We ran HSE06 with spin–orbit coupling on holes in La2MgSnO6 (P21/c) and found that its highest power factor over relaxation time (300 K) is 10 ×10¹⁰ W/(m K² s), its highest power factor over relaxation time (600 K) is 20 ×10¹⁰ W/(m K² s) and its highest power factor over relaxation time (900 K) is 24 ×10¹⁰ W/(m K² s).

When holes in HgGa4As4S (R3m) is calculated with r2SCAN with spin–orbit coupling (remark: The undoped crystal's own electrons and holes change the coefficient by 10 μV/K or more up to 10¹⁸ per cm³ at 900 K, and the second set's often at heavier doping and lower temperature too. Those values hang on the gap, and on giving electrons and holes the same relaxation time. r2SCAN usually makes a gap too narrow. HSE06 gives these bands a gap of 1.01 eV), the highest power factor over relaxation time (600 K) is 19 ×10¹⁰ W/(m K² s) and the highest power factor over relaxation time (900 K) is 39 ×10¹⁰ W/(m K² s).

We ran HSE06 with spin–orbit coupling on p-type conduction in LaAgO2 (P63/mmc) and found that its highest power factor over relaxation time (300 K) is 34 ×10¹⁰ W/(m K² s), its highest power factor over relaxation time (600 K) is 51 ×10¹⁰ W/(m K² s) and its highest power factor over relaxation time (900 K) is 63 ×10¹⁰ W/(m K² s).

When electrons as charge carriers in Bi2Te2O5(TeO3)2 (P21/c) is calculated with DFT-HSE06, the highest power factor over relaxation time (300 K) is 7.2 ×10¹⁰ W/(m K² s), the highest power factor over relaxation time (600 K) is 12 ×10¹⁰ W/(m K² s) and the highest power factor over relaxation time (900 K) is 16 ×10¹⁰ W/(m K² s).

We ran r2SCAN with spin–orbit coupling on electrons as charge carriers in Bi2MgTe4 (R-3m) (remark: The undoped crystal's own electrons and holes change the coefficient by 10 μV/K or more up to 10¹⁸ per cm³ at 300 K, up to 10¹⁹ at 600 K and up to 10¹⁹ at 900 K, and the second set's often at heavier doping and lower temperature too. Those values hang on the gap, and on giving electrons and holes the same relaxation time. r2SCAN usually makes a gap too narrow. HSE06 gives these bands a gap of 0.16 eV) and found that its highest power factor over relaxation time (300 K) is 3.6 ×10¹⁰ W/(m K² s) and its highest power factor over relaxation time (600 K) is 10 ×10¹⁰ W/(m K² s).

When p-type conduction in BaNb2O3(PO4)2 (R-3c) is calculated with HSE06 with spin–orbit coupling (remark: The holes are so heavy that they may hop rather than move in bands, which the calculation assumes), the highest power factor over relaxation time (300 K) is 6.8 ×10¹⁰ W/(m K² s), the highest power factor over relaxation time (600 K) is 9.7 ×10¹⁰ W/(m K² s) and the highest power factor over relaxation time (900 K) is 11 ×10¹⁰ W/(m K² s).

When p-type conduction in Ba2CaC6O6N6 (R-3) is calculated with HSE06 with spin–orbit coupling (remark: The holes are so heavy that they may hop rather than move in bands, which the calculation assumes), the highest power factor over relaxation time (300 K) is 11 ×10¹⁰ W/(m K² s), the highest power factor over relaxation time (600 K) is 12 ×10¹⁰ W/(m K² s) and the highest power factor over relaxation time (900 K) is 11 ×10¹⁰ W/(m K² s).

When electrons as charge carriers in La2SnO2S3 (Pnma) is calculated with HSE06 with spin–orbit coupling, the highest power factor over relaxation time (300 K) is 3.0 ×10¹⁰ W/(m K² s), the highest power factor over relaxation time (600 K) is 12 ×10¹⁰ W/(m K² s) and the highest power factor over relaxation time (900 K) is 20 ×10¹⁰ W/(m K² s).

When p-type conduction in Sr5Bi2Te2S6 (P-3m1) is calculated with r2SCAN with spin–orbit coupling (remark: The undoped crystal's own electrons and holes change the coefficient by 10 μV/K or more up to 10¹⁸ per cm³ at 600 K and up to 10¹⁹ at 900 K, and the second set's often at heavier doping and lower temperature too. Those values, of which some even have their sign reversed, hang on the gap, and on giving electrons and holes the same relaxation time. r2SCAN usually makes a gap too narrow. HSE06 gives these bands a gap of 0.61 eV), the highest power factor over relaxation time (300 K) is 1.5 ×10¹⁰ W/(m K² s), the highest power factor over relaxation time (600 K) is 2.6 ×10¹⁰ W/(m K² s) and the highest power factor over relaxation time (900 K) is 3.7 ×10¹⁰ W/(m K² s).

We ran r2SCAN with spin–orbit coupling on electrons as charge carriers in C8H10CdK2N2 (C2/c) and found that its highest power factor over relaxation time (300 K) is 7.8 ×10¹⁰ W/(m K² s), its highest power factor over relaxation time (600 K) is 9.7 ×10¹⁰ W/(m K² s) and its highest power factor over relaxation time (900 K) is 12 ×10¹⁰ W/(m K² s).

When electrons as charge carriers in YZnGe (P63/mmc) is calculated with r2SCAN with spin–orbit coupling (remark: The undoped crystal's own electrons and holes change the coefficient by 10 μV/K or more up to 10²¹ per cm³ at 300 K, up to 10²¹ at 600 K and up to 10²¹ at 900 K, and the second set's often at heavier doping and lower temperature too. Those values hang on the overlap, and on giving electrons and holes the same relaxation time. r2SCAN can close a real gap. HSE06 gives these bands no gap), the highest power factor over relaxation time (600 K) is 3.1 ×10¹⁰ W/(m K² s).

We ran HSE06 with spin–orbit coupling on p-type conduction in Ag2CuSbS4 (I-42m) and found that its highest power factor over relaxation time (300 K) is 10 ×10¹⁰ W/(m K² s), its highest power factor over relaxation time (600 K) is 32 ×10¹⁰ W/(m K² s) and its highest power factor over relaxation time (900 K) is 53 ×10¹⁰ W/(m K² s).